Calculated properties

gaseous CHI3⁻, doublet, anion of: triiodomethane | ωB97X-D3(BJ) | θ_max(I–C–I) 115 deg